bare α-Al2O3(0001), surface Al atom (bonded to 6 O; 0.7 Å below the adsorbate-free surface's top heavy atom) beside reacted HCOOH (split into CHO2 (on Al) and H (on O)), coverage 0.73 per nm² by HSE06 ΔSCF on r2SCAN+rVV10 geometries (remark: other products may be lower) -> Al 2p3/2 binding energy shift relative to the substrate peak 0.09 eV